DFT results

BaNa2SnS2Se2 in C2, monoclinic was studied in PBEsol, where its wavenumber of the lowest-lying optical phonon at the Brillouin zone centre (negative if imaginary) equals 48.89 cm^-1.

Within r²SCAN, InB3P2Sb2 in C2 is found to have a volume of 17.8 A^3/atom.

ordered Cd0.8Hg0.2S0.8Te0.2 in I-4m2, tetragonal was studied in HSE06, where its calculated minimum direct band gap equals 1.132 eV.

Within PBEsol, CsBiSTe in R3m, rhombohedral is found to have a wavenumber of the lowest-lying optical phonon at the Brillouin zone centre (negative if imaginary) of 43.80 cm^-1, a mean clamped-ion dielectric constant of 9.893, an average κ_L at 300 K of 1.339 W/m-K, a basal-plane (⊥ c) lattice thermal conductivity at T = 300 K of 1.461 W/m-K, a c-axis lattice thermal conductivity at 300 K of 1.096 W/m-K and an average lattice thermal conductivity of the isotopically pure crystal at 300 K of 1.342 W/m-K.

SnVS3Se in P3m1, trigonal was studied in rVV10, where its volume equals 21.7 A^3/atom.

thallous telluride in C2/m, monoclinic (at the lattice parameters of In2Te) was studied in PBEsol, where its wavenumber of the lowest-lying optical phonon at the Brillouin zone centre (negative if imaginary) equals 15.57 cm^-1.

ordered La2Cr2Se0.5S0.5 in C2/m, monoclinic was studied in r²SCAN+rVV10 (remark: not the ground state; doubtful), where its electronic DOS in a window of about ±0.2 eV centered on the Fermi energy equals 0.713 states/eV per atom.

NiCu2Sn in P4/mmm, tetragonal was studied in r²SCAN, where its crystal density equals 9.380 g/cm³, its mean distance to the closest neighbouring atom equals 2.624 Å, its lattice parameter a equals 3.711 Å, its unit cell dimension c equals 3.914 Å and its average distance from the Sn site to its 12 nearest neighbors equals 2.673 Å.